First-principles data

hexagonal UAl3C3 in P63/mmc, #194 by r2SCAN meta-GGA => DOS at the Fermi level 0.18 per eV per atom
PbLa<sub>2</sub>At<sub>2</sub> in P-3m1, No. 164 by r²SCAN+rVV10 => effective hole mass parallel to the ab plane 1.0 mₑ, hole effective mass along c 10 mₑ
Ca2La3Sb3O14 in R-3m by r²SCAN shifted to the HSE06 gap => static refractive index n(0) 1.93, high-frequency dielectric constant ε<sub>∞</sub> 3.73, 589 nm refractive index 1.96, optical anisotropy Δn in the long-wavelength limit 0.013, birefringence Δn at 589 nm 0.015, Abbe coefficient 39
Co2NiGa in Cmcm by r2SCAN meta-GGA => average volume per atom 11.4 Å³ per atom